Calculated properties

| crystal | symmetry | theory | result |
|---|---|---|---|
| CuSe | Cmcm | r²SCAN+rVV10 | ρλ along the worst axis 29.2 ×10⁻¹⁶ Ω m² |
| Bi2 Sb6 Sn3 | R-3m | r²SCAN+rVV10 | ρλ along the worst axis 53.5 ×10⁻¹⁶ Ω m² |
| Cu1 Fe1 Ni2 | P4/mmm | r²SCAN | ρλ along the worst axis 10.8 ×10⁻¹⁶ Ω m²; spin polarization of the current 39 % |
| Cu2 Sb2 Sr1 | C2/m | r²SCAN | ρλ along the worst axis 123 ×10⁻¹⁶ Ω m² |
| Bi2 La6 Ni1 | P-62m | r²SCAN+rVV10 | ρλ along the worst axis 53.7 ×10⁻¹⁶ Ω m²; spin polarization of the current -8 % |
| Cu2 Ni1 S8 Ti3 | R-3m | r²SCAN | ρλ along the worst axis 251 ×10⁻¹⁶ Ω m² |
| Al2 Ba1 Si2 | P-3m1 | r²SCAN | ρλ along the worst axis 237 ×10⁻¹⁶ Ω m² |
| Au1 Ba2 Pd2 | Immm | r²SCAN | ρλ along the worst axis 47.1 ×10⁻¹⁶ Ω m² |
| Ca3Pt2Ge2 | Pbcm | r²SCAN | ρλ along the worst axis 92.5 ×10⁻¹⁶ Ω m² |
| TbB4 | P4/mbm | r²SCAN | ρλ along the worst axis 41.1 ×10⁻¹⁶ Ω m² |
| Ni8Ir2Zn | C2/m | r²SCAN | ρλ along the worst axis 15.7 ×10⁻¹⁶ Ω m²; spin polarization of the current 43 % |
| Ga2 La2 Ni4 Y1 | C2/m | r²SCAN | ρλ along the worst axis 30.9 ×10⁻¹⁶ Ω m² |